Calculated properties

crystal	case	functional	remark	result
gas-phase abstraction Ru(CH3)Cp(CO)2 + H → Ru(CH2)Cp(CO)2 + H2	-	PBE0-D3(BJ)//ωB97X-D3(BJ)	the same calculation in ωB97M-V missed its lab check on transition metals' reaction enthalpies	reaction enthalpy at 298 K -12.6 kJ/mol
gas-phase reaction cyclo[CH(SiH3)CHCHCHCH] → cyclo[C(SiH3)CHCHCHCH] + H	-	rev-vdW-DF2//PBE0-D3(BJ)	not checked against measurements	reaction enthalpy at 298 K 350.3 kJ/mol
gas-phase reaction Pt(acac)2 → Pt(acac)(CH3) + CH3C(O)CHCO	acac: acetylacetonate	ωB97M(2)//PBE0-D3(BJ)	not checked against measurements	reaction enthalpy at 298 K 315.7 kJ/mol
gas-phase reaction HfCpCl3 + cyclo[NHSiH2NHSiH2] → Hf(cyclo[NSiH2NHSiH2])CpCl2 + HCl	second reactant: a molecular model of a silazane ring of two Si; surface modeled: silicon nitride	ωB97M-V//ωB97X-D3(BJ)	not checked against measurements; a structure keeps a stray imaginary mode	reaction enthalpy at 298 K 54.9 kJ/mol; Gibbs energy of reaction at 100 °C and 1 bar 66.2 kJ/mol; Gibbs energy of reaction at 200 °C and 1 bar 70.0 kJ/mol; Gibbs energy of reaction at 300 °C and 1 bar 73.8 kJ/mol; Gibbs energy of reaction at 400 °C and 1 bar 77.7 kJ/mol